Calculated properties

When a two-dimensional crystal of PtSeTe in P-3m1 (3 layers thick) is calculated with vdW-DF-C09, the work function is 5.14 eV.

When the (100) surface of alpha-VIr in Cmmm (8.6 Å film) is calculated with HSE06, the work function is 4.68 eV.

We ran r2SCAN on a (10-10) thin film of Bi2Sn3PdSr3 (around 14 Å in thickness, indices relative to the ordered structure's axes, outermost Sr exchanged for Eu) and found that its work function is 3.18 eV.

We ran LDA on the (010) surface of Sc2CoSi2 in C2/m (3.9 Å film) and found that its work function is 3.64 eV.

When the (101) surface of BaSr2In3 in P4/mmm (7.7 Å film) is calculated with optB88-vdW, the work function is 3.09 eV.

When a (110) slab of Nb2TaV2C5 in C2/m (11.6 Å thin film) is calculated with SG4, the work function is 4.10 eV.

When a (101) thin film of CuNb2 (~8 Å thick) is calculated with r2SCAN, the work function is 4.15 eV.

When a (110) slab of CuRuYLa in F-43m (4.9 Å thin film) is calculated with r2SCAN+SOC, the work function is 2.69 eV.

We ran HSE12s on a (100) slab of Al3Pt in Pnma (13.7 Å thin film) and found that its work function is 4.28 eV.

We ran HSE06 on the (010) surface of AuZn5 in P21/m (12.0 Å film) and found that its work function is 3.94 eV.

When the (110) surface of Sr2InSn in Fm-3m (11.3 Å film) is calculated with PBEsol, the work function is 2.95 eV.

We ran LDA on P_Se (next to 2 Mo and 1 Zr) in a sheet of MoZrSe4 (site fraction 1/24) (remark: doubtful: a missing or small moment may come from starting with too little spin, or none) and found that its work function is 5.80 eV.